Mg3In2 [R-3m] / r²SCAN / average atomic basin volume of magnesium from Bader analysis 13.9 Å3 / average atomic basin volume of indium from Bader analysis 37.4 Å3
Al2Ca6Mg5O36Si11 [P1, #1] / r2SCAN shifted to the HSE06 gap / static refractive index n(0) 1.66 / optical permittivity ε_opt 2.77 / real part of the complex refractive index at 589 nm 1.68 / optical birefringence (λ → ∞) 0.029 / birefringence at a wavelength of 589 nm 0.030 / Abbe value 75